Formula & Space group & System & Theory & Remark & Surface formation energy [J m⁻²] \\
\hline
BaAgSi & No. 194 & (11-20) facet, 4.4 Å thick layer & PET-OMAD-S (machine-learned potential) & - & 0.76 \\
RuRh2Pt & No. 139 & (100) facet, 9.5 Å thick layer & optB86b-vdW & doubtful: it includes the strain energy of another functional's geometry & 2.93 \\